Computed values

Compound  Symmetry  System  Theory  Remark  Result  experimental value
lime (CaO)  -  (110) face, 13.3-Å-thick slab  HSE06@PBE  -  calculated band gap 3.65 eV  bulk CaO (Fm-3m): band gap = 7.0 eV
(100)-oriented tetragonal In5PAs4 surface  I-4m2, No. 119  4.3-Å-thick slab  PBE  -  surface energy 0.38 J/m²  -
rhombohedral Ga4Al3As7  R3m, No. 160  -  B3LYP+D4  -  calculated widest gap near the Fermi level 1.938 eV; calculated gap between filled and empty levels 1.938 eV  -
monoclinic HfTiGeSi3  C2, No. 5  -  LAK  -  density of states within about 0.4 eV of the Fermi level 0.315 states/eV per atom  -
monoclinic Sn2Si3C4Ge  Cm, No. 8  P replacing C (PC) (site 3 of 4), 1 out of 12  PBEsol  -  substitution energy -0.61 eV  -
(010)-oriented orthorhombic MgScGe2 surface  Amm2, No. 38  8.1-Å-thick slab  PBE  doubtful: it includes the strain energy of another functional's geometry  surface energy 1.11 J/m²  -
orthorhombic PtSi  Pnma  (100) surface, 5.6 Å film  PBEsol  -  surface energy 1.74 J/m²  -
rhombohedral Ti2CN  R-3m, No. 166  Se replacing N (SeN), 25% Se substitution  optB88-vdW  -  density of states within about 0.4 eV of the Fermi level 0.379 states/eV per atom  -
rhombohedral AlInGa2S6  R3, No. 146  neutral In on the Ga site (InGa) (site 1 of 2), 30-atom cell, chemical potentials of the pure elements  PBEsol+D3(BJ)  doubtful: it includes the strain energy of another functional's geometry  formation energy 0.21 eV  -
BaH2  Pnma  (001) surface, 15.5 Å film  PBEsol  -  distance between the film's outermost nuclei 13.68 Å; shortest distance between two atoms 2.546 Å  -
(010)-oriented orthorhombic La2OS2 surface  Pnma, No. 62  6.1-Å-thick slab  PBE  -  electron affinity 2.69 eV  -
y-Y2Si2O7  -  Ba replacing Y (BaY), 1 out of 8  r2SCAN+D3(BJ)  -  net spin moment of the cell 1 μB; largest spin moment on one atom 0.341 μB  -